According to MS-PBEl, a neutral Ir-on-Ti antisite defect (IrTi) (site 1 of 2) in Ti5TaIr2 (P-4m2) (32-atom cell, from the pure elements) (remark: doubtful: it includes the strain energy of another functional's geometry) has a formation energy of -1.1 eV.